Computed values

At the G0W0@ωB97X-D3(BJ)//ωB97X-D3(BJ) level, gaseous Zr(MeCp)Me(OMe) (name: methoxo(methyl)(methylcyclopentadienyl)zirconium) (remark: not checked against measurements) shows a binding energy of occupied level 19 counted down from the HOMO, degenerate levels counted once of 21.5 eV, a binding energy of occupied level 20 counted down from the HOMO, degenerate levels counted once of 21.6 eV, a binding energy of occupied level 21 counted down from the HOMO, degenerate levels counted once of 22.5 eV, a binding energy of occupied level 22 counted down from the HOMO, degenerate levels counted once of 23.9 eV, a binding energy of occupied level 23 counted down from the HOMO, degenerate levels counted once of 26.9 eV and a binding energy of occupied level 24 counted down from the HOMO, degenerate levels counted once of 29.6 eV.
According to G0W0@ωB97X-D3(BJ)//ωB97X-D3(BJ), gaseous MoCl(NCMe)2 (name: bis(acetonitrile)chloromolybdenum) (remark: not checked against measurements) has a binding energy of occupied level 19 counted down from the HOMO, degenerate levels counted once of 27.9 eV.